Calculated properties

Compound & Space group & System & Theory & Remark & Result \\
\hline
KZrS$_{2}$ & R$\bar{3}$m & geometry optimized at the r²SCAN level & r2SCAN & the lattice has imaginary phonons at 295 K in one or more functionals & ballistic conductance per area (across the (0001) plane) 0.115 ×10¹⁵ S/m²; ballistic conductance per area (across the (10-10) plane) 0.473 ×10¹⁵ S/m²; ballistic conductance per area (across the (11-20) plane) 0.467 ×10¹⁵ S/m²; ballistic conductance per area (across the (10-11) plane) 0.468 ×10¹⁵ S/m² \\
bixbyite In2O3 & Ia-3 & Ge on In's site next to interstitial F, charge +1, spin 1/2, on the In site with 6 O at a mean 2.18 Å, about C1 symmetry, nucleus: F with 2 In at 2.10 to 2.14 Å and 1 O at 2.34 Å, part of the defect, 2.34 Å from the atom with the most spin & r²SCAN on HSE06 geometries & a lower, rearranged state exists & net spin on the atom (in its Voronoi cell) 0.056 electrons \\
the aqueous conversion of [NbOF(OH)4]²⁻ (octahedral, singlet) to [NbO2F(OH)2]²⁻ (trigonal bipyramidal, singlet) & - & balanced by liquid water & r²SCAN-D4/SMD//B3LYP-D4 with no outer waters & not checked against measurements & standard Gibbs energy change at 25 °C 5.8 kJ/mol \\
amorphous SiO$_{2}$ with 4.1 OH per 100 Å² of surface & - & reaction O-H* + SiHCl3 → O-SiHCl2* + HCl, lateral cell area 1.45 nm², under 10 Pa of gas & transition-state theory on r²SCAN+rVV10 & this method missed its lab check on sticking probabilities; one patch of a glass that a learned potential made; the reference surface relaxed to a lower form; the slab has a lower form & log10 of the reverse rate constant in s⁻¹ (250 °C) 2.2; log10 of the reaction probability per collision (250 °C) -7.6 \\
melt-quenched amorphous InGaZnO$_{4}$ (quench rate 3 K/ps) & - & O atom (neighbours Ga at 1.88 Å (which has 4 O), Zn at 1.93 Å (4 O), Zn at 2.08 Å (4 O), Zn at 2.11 Å (4 O); 2.5 Å from the defect) at an O vacancy (charge +2; the missing O was bonded to 1 In, 1 Ga and 2 Zn; nearest metals Zn at 2.1 Å, In at 2.2 Å, Zn at 2.3 Å, Ga at 2.6 Å and Ga at 3.6 Å) & LAK on r²SCAN geometries & such values missed their lab check; a learned potential made the glass; includes a lasting rearrangement of the glass; the sign means little, as η is near 1 & quadrupole coupling C_Q of ¹⁷O -2.85 MHz; field-gradient asymmetry η 0.95 \\
all-amorphous HfO$_{2}$-on-InGa$_{3}$Zn$_{2}$O$_{8}$ stack & - & Hf atom (bonded to 6 O at 2.03 to 2.25 Å; 1.1 Å into the amorphous HfO2 from the interface) in a stack & PBEsol ΔSCF on HSE06 geometries & atoms' shifts narrowly missed their lab check; one small model of the interface; the frozen core made Hf's shifts 21% too large in test molecules & core-level Hf 4f binding-energy shift (relative to the mean line inside the amorphous HfO2) 0.17 eV; initial-state part of the Hf 4f shift (relative to the mean line inside the amorphous HfO2) 0.15 eV; final-state (screening) part of the Hf 4f shift (relative to the mean line inside the amorphous HfO2) 0.02 eV \\
perovskite polymorph of KTaO$_{3}$ & - & (001) layer biaxially strained by -2%, P4mm space group & DD-PBE0 on r²SCAN+rVV10 geometries & not checked against measurements & computed band gap 4.02 eV \\
amorphous In-Zn-O with In:Zn = 1:2 & - & O atom (bonded to 3 In and 1 Zn; 2.65 Å from the defect) at an O vacancy holding one H (charge +1; as H on metal; the missing O was bonded to 1 In and 2 Zn; nearest metals Zn at 1.9 Å, In at 2.0 Å, Zn at 2.0 Å, In at 3.2 Å and Zn at 3.3 Å) & HSE06 on r²SCAN geometries & such values missed their lab check; a learned potential made the glass & quadrupole coupling C_Q of ¹⁷O 2.89 MHz \\